| Crystal | System | Functional | Remark | Result |
|---|---|---|---|---|
| an interstitial O2 molecule in amorphous In-Ga oxide (In:Ga = 1:5) | at a site beside a void where it rests at charge 0 as a triplet O2 molecule, with O bonded to no metal, and O bonded to no metal | r²SCAN | a learned potential made the glass; not checked against measurements, and a related check on crystals missed; one site in one model; includes a lasting rearrangement of the glass | effective correlation energy U 0.44 eV |
| N vacancy close to the Si3N4/GaN interface for the two polar orientations of GaN | 3.9 Å into the GaN from interface 1, the Ga face, (0001), of GaN against Si3N4, at a site bonded to 4 Ga | HISS | one site in one model; the same calculation in HSE06 missed its lab check | effective correlation energy U (charge +2) -0.08 eV; effective correlation energy U (charge +1) 2.50 eV; effective correlation energy U (charge 0) 0.30 eV |
| substitutional N on the O site in amorphous In-Ga-O (In:Ga = 3:1) | at an O site originally bonded to In at 2.14 Å, In at 2.19 Å, In at 2.28 Å | HSE06 | a learned potential made the glass; not checked against measurements, and a related check on crystals missed; a single hole may be bound too weakly; one site in one model | effective correlation energy U -0.48 eV |
| interstitial H near the interface of monoclinic HfO2(001) on amorphous SiO2 | 0.5 Å into the amorphous SiO2 from interface 2, bonded to 1 O at charge +1, bonded to 2 Hf at charge -1 | HISS | one site in one model; the H stays a proton, with its electrons on the stack's own atoms; the same calculation in HSE06 missed its lab check | effective correlation energy U (charge 0) -1.74 eV |
| interstitial H near the interface of Al2O3 on 4H-SiC(0001) | 3.7 Å into the amorphous Al2O3 from interface 1, the Si face, (0001), of 4H-SiC against Al2O3, bonded to 1 O at charge +1, bonded to 2 Al at charge -1 | TASK | one site in one model; its depth differs with its charge; the same calculation in HSE06 missed its lab check | effective correlation energy U (charge 0) -3.50 eV |
| an interstitial O2 molecule in amorphous InGaZnO4 | mean over sites beside voids | HISS | a learned potential made the glass; not checked against measurements, and a related check on crystals missed | effective correlation energy U 0.44 eV |
| interstitial H near the interface of amorphous Al2O3 on β-Ga2O3(-201) | 0.0 Å into the β-Ga2O3 from interface 2, bonded to 1 O at charge +1, bonded to 1 Ga at charge -1 | HSE06 | one site in one model; the H stays a proton, with its electrons on the stack's own atoms; its depth differs with its charge; this method missed its lab check | effective correlation energy U (charge 0) -2.17 eV |
| peroxo defect of charge +2 arising from hole self-trapping in noncrystalline In-Ga oxide (In:Ga molar ratio 2:1) | on atoms within a few Å of an O site at the top of the valence band, originally bonded to Ga at 1.82 Å, In at 2.11 Å, In at 2.25 Å | r²SCAN | a learned potential made the glass; not checked against measurements, and a related check on crystals missed; a single hole may be bound too weakly; one site in one model | effective correlation energy U -0.06 eV |
| HfO2/GaN(0001) interface with a nearby oxygen vacancy | 2.5 Å into the amorphous HfO2 from interface 1, the Ga face, (0001), of GaN against HfO2, at a site bonded to 3 Hf | r²SCAN | one site in one model; the defect moves or rebonds away from this site; a lower structure may be missing; the same calculation in HSE06 missed its lab check | effective correlation energy U (charge +1) -0.95 eV |
| N on O's site in amorphous In-Ga-Zn oxide (In:Ga:Zn = 3:1:2) | at an O site originally bonded to In at 2.10 Å, In at 2.18 Å, In at 2.21 Å, In at 2.27 Å | HSE06 | a learned potential made the glass; not checked against measurements, and a related check on crystals missed; a single hole may be bound too weakly; one site in one model; includes a lasting rearrangement of the glass | effective correlation energy U -0.32 eV |
| V_N near the Al0.5Ga0.5N/GaN(0001) interface, with the Al0.5Ga0.5N pseudomorphic | 6.2 Å into the GaN from interface 2, the N face, (000-1), of GaN against Al0.5Ga0.5N, at a site bonded to 4 Ga | HSE06 | one site in one model; this method missed its lab check | effective correlation energy U (charge +2) -0.09 eV; effective correlation energy U (charge +1) 2.71 eV; effective correlation energy U (charge 0) 0.06 eV |
| oxygen interstitial defect in a-Ga-Zn-O, Ga/Zn = 1/2 | at a site where it rests at charge 0 as a peroxide ion, with O bonded to Ga at 1.89 Å, Zn at 2.03 Å, and O bonded to Zn at 2.05 Å, Zn at 2.23 Å, Zn at 2.24 Å | HSE06 (relaxed in HSE06) | a learned potential made the glass; not checked against measurements, and a related check on crystals missed; one site in one model | effective correlation energy U -0.26 eV |
| N on O's site in amorphous In-Zn oxide (In:Zn = 2:1) | at an O site originally bonded to Zn at 2.09 Å, In at 2.15 Å, In at 2.17 Å, In at 2.21 Å | HSE06 (relaxed in HSE06) | a learned potential made the glass; not checked against measurements, and a related check on crystals missed; one site in one model; the glass itself moved as HSE06 relaxed it | effective correlation energy U -0.32 eV |
| interstitial H near the interface of HfO2/SiO2 on Si0.75Ge0.25(001) strained to Si | 0.6 Å into the amorphous SiO2 from interface 4, the lower (001) face of Si0.75Ge0.25 against SiO2, bonded to 2 Si at charge +1, bonded to 1 Si at charge -1 | TASK | one site in one model; a lower state of another sort isn't counted; its depth differs with its charge; the same calculation in HSE06 missed its lab check | effective correlation energy U (charge 0) 1.26 eV |
| missing O atom near the interface of a Si2N2O film on Si(001) | 1.8 Å into the amorphous Si2N2O from interface 2, at a site bonded to 2 Si | HSE06 | one site in one model; a lower state of another sort isn't counted; this method missed its lab check | effective correlation energy U (charge +1) 0.53 eV |
| interstitial H near the interface of pseudomorphic Si0.75Ge0.25 on Si(001) | 6.8 Å into the Si from interface 1, bonded to 2 Si at charge +1, bonded to 1 Si at charge -1 | r²SCAN | one site in one model; the same calculation in HSE06 missed its lab check | effective correlation energy U (charge 0) -0.11 eV |